Simulation summary

- bare cobalt(0001), MoCl5 adsorbed on a full inhibitor layer of bis(dimethylamino)dimethylsilane (bound by SiMe2(NMe2)2 → SiC6H17N2* + ½ H2; 0.7 per nm²), cell footprint 1.47 nm²: transition-state theory on optB88-vdW//r2SCAN+rVV10 (remark: not checked against measurements; its electronic state is in doubt; the inhibitors move aside, over an unknown barrier; with estimated vibrations) Arrhenius E<sub>a</sub> for molecular desorption at 400 °C 3.99 eV, log10(k<sub>des</sub>/s⁻¹) for molecular desorption at 250 °C -20.5, log10(k<sub>des</sub>/s⁻¹) for molecular desorption at 400 °C -11.9, log10(k<sub>des</sub>/s⁻¹) for molecular desorption at 550 °C -6.5
- bare NiAl(110): RPBE on r2SCAN+rVV10 geometries E<sub>vac</sub> − E<sub>F</sub> 4.6 eV
- loss of one B atom from B(SiH<sub>3</sub>) to give SiH<sub>3</sub> in the gas phase: ωB97M-V//ωB97X-D3(BJ) (remark: not checked against measurements; a structure keeps a stray imaginary mode) 0 K bond dissociation energy 2.58 eV
- interstitial H in amorphous InGaZnO4 of low density (5.53 g/cm³), mean over sites, Fermi level at the conduction band minimum, against ½H2: DD-PBE0 (remark: a learned potential made the glass; not checked against measurements; some of its traps are shallow in r2SCAN, and may ionise in a larger cell) formation energy in charge state -1 -0.10 eV
- bare C54 TiSi<sub>2</sub>(001) surface, reaction AcOH → OAc* + H* (by O-H scission, with further changes of bonds; AcOH = acetic acid), cell footprint 1.57 nm²: rev-vdW-DF2//r2SCAN+rVV10 (remark: not checked against measurements; other bonds change too; the slab has a lower form) ΔE<sub>rxn</sub> (separated reactants → adsorbed products) -2.58 eV
- gas-phase dissociative electron attachment e⁻ + ZnH(NEtMe) → Zn(NEtMe)⁻ + H: r2SCAN-D4//ωB97X-D3(BJ) (remark: not checked against measurements) thermochemical threshold at 0 K 2.11 eV
- amorphous 5:1:3 indium-gallium-zinc oxide, In atom (bonded to 6 O at 2.07 to 2.37 Å), defect-free quenched configuration #4: HSE06 on r2SCAN geometries (remark: such values missed their lab check, which had only other elements; a learned potential made the glass) nuclear quadrupole interaction constant C_Q(¹¹⁵In) 273 MHz
- removal of one fluorine atom from an isolated GeF<sub>4</sub>(OH<sub>2</sub>) molecule to leave GeF<sub>3</sub>(OH<sub>2</sub>): B2GP-PLYP-D3(BJ)//ωB97X-D3(BJ) (remark: not checked against measurements) 0 K bond dissociation energy 5.21 eV
- the gas-phase reaction HfCpEt3 → HfCpEt2 + Et: a collision-limit estimate on r2SCAN-D4//PBE0-D3(BJ) (remark: not checked against measurements) upper-bound log10 k(p→∞) at 200 °C, with k in s⁻¹ -11.0, upper-bound log10 k(p→∞) at 300 °C, with k in s⁻¹ -5.6, upper-bound log10 k(p→∞) at 400 °C, with k in s⁻¹ -1.8
- gas-phase dissociative electron attachment e⁻ + MeOCH2CH2OMe → CH3OCH2CH2OCH2 + H⁻, parent molecule: 1,2-dimethoxyethane: r2SCAN-D4//ωB97X-D3(BJ) (remark: not checked against measurements) thermochemical threshold at 0 K 3.19 eV
- bare platinum(111), HfCl4 adsorbed on a full inhibitor layer of aniline (bound by aniline → aniline*; 1.8 per nm²), less one molecule per cell,, cell footprint 1.67 nm², gas pressure set to 10 Pa: transition-state theory on optB88-vdW//r2SCAN+rVV10 (remark: not checked against measurements; with estimated vibrations) log10(θ) at adsorption-desorption equilibrium for the intact molecule, 250 °C, reactions ignored 0.0
- diamond cubic Si (Fd-3m), Zn on Si's site next to interstitial Cu, charge 0, spin 1/2, about Cs symmetry, nucleus: Si with 3 Si at 2.34 to 2.36 Å, 1 Cu at 2.53 Å and 1 Zn at 2.55 Å, with the most spin, mean of 2 alike: HSE06 hybrid DFT spin density integrated over the atom's Voronoi cell 0.168 electrons, N<sub>s</sub>↑ − N<sub>s</sub>↓ in the atom's PAW sphere 0.009 electrons, p-projected spin magnetization within the atom's PAW sphere 0.070 electrons, integrated d spin density inside the atomic PAW sphere 0.001 electrons
- the aqueous cleavage of the Zr-N bond of ZrF3-NHZr(OH)3 (a cluster model of the oxidised surface of a nitride of Zr) by H2O2 (keeping its O-O bond), 3 further explicit waters, etchant at 1 mol/L, a path on which the metal first binds the new group: ωB97M-V/C-PCM//B3LYP-D4 (remark: this method missed its lab check; in ωB97M-V/SMD it lies below a neighboring minimum, so is no barrier from that side; includes the metal's uptake of water; the metal may hold too few waters; forms with a further bridge, which can be much lower, were left out) Gibbs free energy of the second transition state (H transfer) relative to the separated reactants at 25 °C -203.5 kJ/mol
- freestanding (110)-oriented tetragonal HfO<sub>2</sub> (P42/nmc) thin film with a thickness of 6 cation layers, Miller indices referred to a 3.6 × 3.6 × 5.2 Å cell, 1 HF adsorbed per 26 Å² surface cell on each side: HSE06 on r2SCAN+rVV10 geometries (remark: this method missed its lab check; it may have no barrier to the lower form; sensitive to the arrangement of H; only metastable; the k-mesh can miss a band edge) bulk-referenced ionization potential (average of the two surfaces) 8.96 eV
- a-Si<sub>3</sub>N<sub>4</sub> slab terminated by NH<sub>2</sub> (4.3 nm⁻²) and NH (4.3 nm⁻²), reaction [C2H3O2]* + MoOF4 → F* + [C2H3O2]MoOF3 at a full inhibitor layer of acetic acid (bound by AcOH + NH2* → C2H3O2* + NH3; 4.3 per nm²), less one molecule per cell,, cell footprint 1.16 nm², gas pressure set to 10 Pa: transition-state theory on optB88-vdW//r2SCAN+rVV10 (remark: not checked against measurements; from a constrained structure, not a true saddle; its edge-sharing tetrahedra may be unusually reactive; one patch of a glass that a learned potential made; the slab has a lower form; with estimated vibrations) log₁₀ of the net reaction rate per surface site (s⁻¹) at 250 °C, side reactions ignored -5.2, log₁₀ of the net reaction rate per surface site (s⁻¹) at 400 °C, side reactions ignored -4.0, log₁₀ of the net reaction rate per surface site (s⁻¹) at 550 °C, side reactions ignored -3.2
- fluorinated (110) surface of rutile SnO<sub>2</sub>, with initial terminal and bridging F coverages of 4.7 and 4.7 nm⁻², respectively, after substituting 2 F for each of 2.3 O per nm², simulation cell with a 1.29 nm² cross-section parallel to the surface: r2SCAN+rVV10 (remark: a rebuilt layer, which a real surface needn't reach; sensitive to the slab's thickness) mean QTAIM (Bader) atomic charge of added F bonded to 1 Sn -0.68 e, average F-Sn distance for added F with 1 bonded Sn neighbors 1.886 Å
- perovskite SrTiO<sub>3</sub>:Hf (1 Hf_Ti per 4 f.u.), (111) film, -2% epitaxial strain, P1 structure: DFT (PBEsol) (remark: not checked against measurements; for one orientation of the dopants) minimum Γ-point optical phonon wavenumber (20-atom cell, without LO/TO splitting) 48 cm⁻¹, highest optic-mode wavenumber at the Brillouin-zone centre (cell of 20 atoms, LO–TO splitting omitted) 853 cm⁻¹
- gas-phase electron-impact dissociative ionization e + Si(NH<sub>2</sub>)<sub>2</sub> → Si(NH<sub>2</sub>)⁺ + NH<sub>2</sub> + 2e: B2GP-PLYP-D3(BJ)//ωB97X-D3(BJ) (remark: not checked against measurements) thermochemical threshold at 0 K 11.01 eV
- Ag on Ta's site in amorphous TaC, mean over sites: RPBE on r2SCAN geometries (remark: not checked against measurements; a learned potential made the glass; some hops differ from the host atom's; some hops don't start from their lowest state; sites were chosen for an easy hop of the host's atom) impurity–vacancy binding energy with a neighboring V_Ta (positive values mean attraction) 0.31 eV
- amorphous 1:1:2 indium-gallium-zinc oxide, 11 O atoms (those within 4 Å of the defect) at an O vacancy (charge 0; the missing O was bonded to 2 Ga and 1 Zn; nearest metals Ga at 1.6 Å, Ga at 1.6 Å, Zn at 2.4 Å, Zn at 3.2 Å and Zn at 3.6 Å): r2SCAN meta-GGA (remark: not checked against measurements; a learned potential made the glass) mean initial-state O 1s core-level shift (CLS) in binding energy vs. the same atoms without the defect 0.06 eV
- fcc Cu symmetric tilt Σ5 (210)/[001] GB with Ta solute, solute coverage of one atom per 0.86 nm²: r2SCAN meta-GGA (remark: only its sign was checked against measurements) Rice-Wang change in work of separation per solute atom, solute left in its as-cleaved position (negative if embrittling) 1.65 eV, W<sub>sep</sub>(segregated) − W<sub>sep</sub>(clean), as-cleaved solute position 0.31 J m⁻²
- solid Co(C14H24N2)(C5H5) (C14H24N2 has SMILES C(C=NC1CCCCC1)=NC1CCCCC1), 2 formula units per primitive cell of the P-1 molecular crystal: PBE0-D4//rev-vdW-DF2 (remark: the same calculation in rev-vdW-DF2 missed its lab check on differences between like compounds) sublimation energy at 0 K without ZPE 117.4 kJ/mol, enthalpy of sublimation at 298 K 113.3 kJ/mol, ΔE<sub>disp</sub> (D4 part of the static sublimation energy) 134.7 kJ/mol
- amorphous 1:2:1 indium-gallium-zinc oxide, O atom (neighbours Ga at 1.86 Å (which has 5 O), Zn at 1.88 Å (4 O), In at 2.20 Å (5 O); 3.08 Å from the defect) at an O vacancy (charge 0; the missing O was bonded to 3 In; nearest metals In at 1.8 Å, In at 2.0 Å, In at 2.6 Å, Ga at 3.4 Å and Ga at 4.0 Å), 1 eV broadening, energies calibrated against the measured ZnO peak: r2SCAN with a full core hole (remark: such values missed their lab check; a learned potential made the glass; includes a lasting rearrangement of the glass) E<sub>peak</sub> (O K-edge XAS, peak 5 of 5) 543.0 eV
- bare TiN(100), tricarbonyl(trimethylenemethane)ruthenium adsorbed on a full inhibitor layer of butyltrihydroxysilane (bound by Si(nBu)(OH)3 → SiC4H11O3* + ½ H2; 5.6 per nm²), less one molecule per cell,, 1.78 nm² cell: transition-state theory on rev-vdW-DF2//r2SCAN+rVV10 (remark: not checked against measurements; with estimated vibrations) log10(k<sub>des</sub>/s⁻¹) for molecular desorption at 150 °C 12.3
- Ti self-diffusion along the (11-21)[1-100] symmetric tilt grain boundary in hcp Ti: RPBE (remark: the same calculation in r2SCAN missed its lab check) activation energy for diffusion along [1-100] (including any defect formation energy) 1.68 eV, activation energy for diffusion along [11-2-6] (including any defect formation energy) 1.68 eV
- RhF* dissociation to Rh* and F* on Rh(111) at a preadsorbed B coverage of 23.8 nm⁻², 1.01 nm² of surface per periodic cell: optB88-vdW//rev-vdW-DF2 (remark: the same calculation in rev-vdW-DF2 missed its lab check on clean surfaces' barriers; the surface itself rearranges; a bond is so stretched that an adsorbate may be little more than its pieces; the layer rearranges into a lower form than its reference; the layer has a lower arrangement that the search missed; the saddle has no imaginary mode on a rigid slab; counts from the reactant's rearranged layer) energy barrier for the surface reaction from the adsorbed initial state 0.18 eV
- gas-phase negative ion formation via e⁻ + TiH<sub>3</sub> → TiH<sub>2</sub> + H⁻: B2GP-PLYP-D3(BJ)//ωB97X-D3(BJ) (remark: not checked against measurements) thermochemical threshold at 0 K 1.95 eV
- aqueous cleavage of the Si-O bond of Si(OH)F2-OH by OH⁻, extra explicit waters: 3, etchant: 1 M, mechanism: associative: r2SCAN-D4/SMD//B3LYP-D4 (remark: this method missed its lab check; the change with temperature is unreliable) log10 of the Eyring rate constant per bond (s⁻¹) at 80 °C and 1 M etchant 3.5
- molybdenum silicide (MoSi<sub>2</sub>) (I4/mmm), freestanding 3.13-nm-thick (001)-oriented thin film, 24 atomic planes, Si termination top and bottom, bulk-truncated d<sub>12</sub>(Si–Mo) = 1.29 Å, 300 K, I ∥ [010]: PBEsol + non-self-consistent spin-orbit coupling on rescaled r2SCAN geometries (remark: not checked against measurements) ballistic conductance per unit width G/W 7.32 G₀/nm, Sharvin conductance per unit area 0.182 ×10¹⁵ S/m², ballistic G/A as a fraction of the bulk value 1.55, fraction of bulk conductivity at the same constant scattering time 1.28
- amorphous-phase In<sub>2</sub>O<sub>3</sub>, reaction In-O + H2O → In-OH + H-O of one molecule with one In-O bond, for a single typical 2.23 Å bond, target In 6-fold coordinated by O, leaving O 4-fold by In at 101°, 103° and 114° to the bond: PBE0-D3(BJ) on r2SCAN+rVV10 geometries (remark: barely checked against measurements; a learned potential made the glass; other bonds change too; probably about 0.2 eV too low, to judge by coupled cluster on molecules; the search is unsure in glasses with a metal; includes the molecule's move from another atom, where it may react more easily) energy barrier relative to the most stable pre-reaction complex at the bond 1.20 eV
- the reaction Ti(C2H5)Cl3* + H* → TiCl3* + C2H6* on Al-terminated Al3Ti(110): rev-vdW-DF2 (remark: this method missed its lab check) activation energy E<sub>a</sub> (reference: reactants adsorbed separately) 0.84 eV
- interstitial H in amorphous In-Ga-Zn oxide (In:Ga:Zn = 1:1:4), charge -1, with H bonded to Zn at 1.86 Å, In at 1.91 Å, Zn at 2.17 Å, and 2.52 Å from the nearest O: r2SCAN meta-GGA (remark: a learned potential made the glass; this method's wavenumbers just missed their lab check) highest harmonic wavenumber of H 1274 cm⁻¹, Bader charge of the hydrogen atom -0.47 e